First-principles data

compound & symmetry & system & method & result \\
\hline
ZrSnGeSi$_3$N$_8$ & R3m & neutral Ge-on-Si antisite, supercell of 28 atoms & r²SCAN & mean outward displacement of first-shell atoms from the defect site 0.064 Å; maximum displacement of a host atom from its unrelaxed position 0.077 Å \\
Mg7ZnO8 & Cmmm & N substituting for O (site 2 of 4), 1 in 16 & GGA-PBE & net spin magnetization integrated over the cell 1 μB; maximum site-projected spin moment 0.445 μB \\